Compound & Space group & Case & Method & Result \\
\hline
Zr(CO$_{3}$)(OH)$_{2}$ & No. 4 & - & DFT (r2SCAN) & volume 8.5 Å³/atom \\
Al$_{7}$Y$_{2}$NaC$_{7}$ & No. 160 & - & DFT (r2SCAN) & volume 13.1 Å³/atom \\
Pt$_{8}$Ti$_{8}$Si$_{7}$Sb & No. 216 & - & DFT-PBEsol & density 9.22 g/cm³; energy above competing phases 108 meV/atom; states at Fermi level 0.33 per eV per atom \\
Ti$_{2}$ThCu$_{2}$O$_{7}$ & No. 94 & - & hybrid DFT (HSE06) & computed least direct gap 1.99 eV; computed band gap with spin-orbit coupling 1.99 eV; density 6.29 g/cm³; energy above competing phases 46 meV/atom \\
NbScSr$_{2}$O$_{6}$ & No. 14 & - & r2SCAN, harmonic & lowest optical phonon at Γ (negative if imaginary) by r2SCAN 81 cm⁻¹; highest phonon at Γ without the LO shift by r2SCAN 813 cm⁻¹; lowest phonon among the waves that double the cell (negative if imaginary) by r2SCAN 67 cm⁻¹; most imaginary phonon (negative, or 0 if there is none) by r2SCAN 0 cm⁻¹; top of the phonon spectrum by r2SCAN 813 cm⁻¹; mean phonon frequency by r2SCAN 315 cm⁻¹ \\
Os$_{2}$Re$_{6}$HfScHo$_{2}$ & No. 156 & - & DFT (r2SCAN) & bulk modulus 240 GPa \\
L21 Co$_{2}$MnTi & - & - & DFT (r2SCAN) & mean energy of a set of vacancies 2.07 eV \\
Zr$_{4}$GaN$_{3}$ & No. 194 & - & DFT (r2SCAN) & formation energy -1.61 eV/atom \\
(111) HfCa$_{6}$O$_{8}$ surface & No. 225 & - & DFT (r2SCAN) & surface energy 1.60 J/m2 \\
Nb3As & Pm-3n & - & DFT (r2SCAN) & bulk modulus 187 GPa \\
scheelite-type ReRbO$_{4}$ & - & - & DFT (r2SCAN) & volume 18.8 Å³/atom \\
(105) PdRhCoFe$_{2}$ surface & No. 107 & - & DFT (r2SCAN) & surface energy 2.08 J/m2 \\
RuW$_{2}$N & No. 194 & - & DFT (r2SCAN) & shear modulus 154 GPa; Young's modulus 403 GPa \\
Hf$_{6}$Ba$_{8}$O$_{19}$ & No. 123 & - & DFT (r2SCAN) & shear modulus 79 GPa; Young's modulus 194 GPa \\
Bi$_{3}$LaO$_{9}$ & No. 162 & - & hybrid DFT (HSE06) & computed least direct gap 1.89 eV; computed band gap with spin-orbit coupling 1.87 eV \\
BiLu$_{7}$O$_{12}$ & No. 15 & - & DFT (r2SCAN) & formation energy -3.52 eV/atom \\
InBe$_{2}$LiTe$_{4}$ & No. 82 & Na-for-Be substitution (NaBe) & the study of a defect (r2SCAN, along one configuration coordinate) & room-temperature width of the acceptor's emission band 0.18 eV \\
Mo$_{5}$TaHTe$_{6}$I$_{2}$ & No. 144 & - & DFT (r2SCAN) & volume 25.8 Å³/atom \\
ZnCdCa$_{3}$As$_{2}$S$_{2}$ & No. 11 & - & r2SCAN+rVV10 & bulk modulus 62 GPa \\
RbSc12In11Ta4Se36 & P-6m2 & - & r2SCAN+rVV10 & formation energy -1.24 eV/atom \\
SnGa$_{3}$Pd$_{4}$ & No. 4 & - & DFT-PBEsol & shear modulus 55 GPa; Young's modulus 146 GPa \\
Sn$_{2}$Mg$_{7}$Na$_{2}$As$_{8}$ & No. 115 & - & hybrid DFT (HSE06) & computed least direct gap 0.95 eV \\
Be$_{2}$Mo & No. 139 & - & DFT (r2SCAN) & shear modulus 74 GPa; Young's modulus 196 GPa \\
Hf2Zr2Hg2CN2 & P-3m1 & - & DFT (r2SCAN) & volume 15.4 Å³/atom \\